r2SCAN+rVV10 gives AsH3 adsorbed on α-cristobalite SiO2(101) with 2.4 OSiMe3 and 2.4 OH per nm² (coverage 0.61 per nm², intact) (remark: one of several forms of this termination) a min. nonbonded d(As···H), As in adsorbate, H in surface of 2.78 Å and a largest adsorption-induced change in As-H bond length of -0.004 Å.